Computed values

Compound	Symmetry	Case	expt.	Functional	Remark	Result
thallium chloride TlCl	Fm-3m	(0 0 1) slab, 6.5 Å film	-	PBE	-	surface energy 0.05 J/m²
AgInTe2	R3m	(11-20) surface, 6.6 Å film	bulk AgInTe2 (chalcopyrite, I-42d): band gap 0.96 eV	PW91	-	theoretical band gap 0.16 eV
In5GaSe5S	Cm	-	-	PET-OMat-S+D3(BJ) (machine-learned potential)	-	bulk modulus 28 GPa
LiSiTaO5	C2/c	-	-	PBEsol	-	mean distance from Si to its 4 nearest neighbours 1.636 Å
InBTeF4	F-43m	bromine substitutional on tellurium (Br_Te), 1 in 4	-	PET-MAD-S 1.6 (machine-learned potential)	-	substitution energy -1.76 eV
AuIn2	Fm-3m	(110) surface, 9.5 Å film	-	PBE	-	mean distance to the nearest neighbour 2.881 Å; distance between the film's outermost nuclei 7.443 Å; shortest distance between two atoms 2.836 Å
Pb2BiSbS6	C2/m	-	-	PET-MAD-S 1.6 (machine-learned potential)	-	volume 26.0 Å³ per atom
SnSi2Ge3(0 1 0)	Imm2	18.2 Å film, hydrogen-capped	-	PBE	-	ionization energy 4.16 eV
Na2Zn	I4/mcm	(101) surface, 9.0 Å film	-	PBE	doubtful	density of states within about 0.2 eV of the Fermi level 0.553 states/eV per atom
In5GaAs2N4	Cm	-	-	LDA	-	formation energy -0.25 eV per atom
ZrSe3	-	P substituting for Se (4-fold site) in a sheet, 1 in 24	-	PBE	-	lattice constant a 3.750 Å; lattice constant b 5.456 Å; height between the outermost atoms 6.273 Å; mean distance from the doped site to its 4 nearest neighbours 2.769 Å; change in area per atom -1.272 %
ZnGeN2(11-20)	R3m	9.7 Å film	-	PET-MAD-S 1.6 (machine-learned potential)	-	surface energy 1.35 J/m²
Ti3CN2	P-3m1	-	-	PET-OMAD-S (machine-learned potential)	-	bulk modulus 264 GPa
Al2SSe	P-6m2	-	-	MACE-MPA-0+D3(BJ) (machine-learned potential)	-	formation energy -0.77 eV per atom
gallium aluminum phosphide Ga2AlP3	I-4m2	-	-	PBEsol	-	lattice constant a 3.854 Å; lattice constant c 16.33 Å
B5N2P2As	Cm	neutral B vacancy (site 2 of 5), 40-atom cell	-	PBE+D3(BJ)	-	theoretical widest gap near the Fermi level 0.728 eV; theoretical gap between filled and empty levels 0.000 eV
Bi2Sb2Se3Te3	Cm	-	-	vdW-DF-C09	doubtful: the gap is so narrow that the bands may be inverted	hole mass (harmonic mean over directions) 0.091 m_e
Si3C	-	(11-20) surface slab, about 8 Å thick	-	PBEsol	-	work function 4.68 eV
AlBN2(11-20)	P3m1	8.6 Å film	-	PBEsol	-	surface energy 1.11 J/m²
titanium tungsten oxide TiWO5	Pmn21	(1 0 0) slab, 3.8 Å film	-	PBE	-	electron affinity 3.99 eV
indium gallium aluminum oxide InGaAl2O6	R3	-	-	LDA	-	volume 10.1 Å³ per atom
Zr2AlC MAX phase	P63/mmc	(11-20) surface, 6.5 Å film	-	LDA	-	theoretical band gap 0.00 eV
Mn-Ir compound Mn3Ir	P63/mmc	-	Mn3Ir (L12 (AuCu3 type), Pm-3m): band gap 0 eV (metallic, no gap)	PBEsol	-	theoretical band gap 0.00 eV
Al	-	(111) film, about 12 Å thick	-	PBE	-	density of states within about 0.2 eV of the Fermi level 0.474 states/eV per atom
tin molybdenum sulfide SnMoS4	Cm	ultrathin sheet, 1 layer	-	r2SCAN	-	density of states within about 0.2 eV of the Fermi level 0.343 states/eV per atom
alpha-PbO2-type GeO2	-	nitrogen substitutional on oxygen (N_O), 1 in 16	-	mBJ	-	net spin moment of the cell 1 μB; largest spin moment on one atom 0.663 μB
barium nitride BaN2	C2/c	selenium substitutional on nitrogen (Se_N), 1 in 16	-	LDA	-	density of states within about 0.4 eV of the Fermi level 0.528 states/eV per atom
Co-Ag-Cu compound Co2AgCu4	C2/m	(1 0 0) slab, 15.8 Å film	-	PET-OMat-S (machine-learned potential)	-	surface energy 1.81 J/m²
InGa2Al2Sb2As3	Cm	-	-	PBE	-	density 4.745 g/cm³; mean distance to the nearest neighbour 2.545 Å; lattice constant a 14.11 Å; lattice constant b 4.260 Å; lattice constant c 10.38 Å; β of the conventional cell 119.4 °
Ga4Al2P3As3	P3m1	neutral P-on-As antisite (site 3 of 3), 36-atom cell, from the pure elements	-	PBEsol	-	formation energy -0.21 eV
ordered SnS0.5Se0.5(11-20)	R-3m	6.2 Å film	-	optB86b-vdW	doubtful: it includes the strain energy of another functional's geometry	surface energy 0.65 J/m²
ZnSiN2	R3m	gallium substitutional on silicon (Ga_Si), under -1.6% of biaxial strain in the (0001) plane (on the ordered crystal's own axes), 1 in 7	-	PBEsol	doubtful: it includes the strain energy of another functional's geometry	substitution energy 1.05 eV